Calculated properties

At the r²SCAN+D3(BJ) level, CH4N2Se [P4/nmm] shows an incompressibility of 22 GPa.
At the DFT (PBEsol) level, Ge4Ni3Pt2 [P3m1] shows an incompressibility of 167 GPa.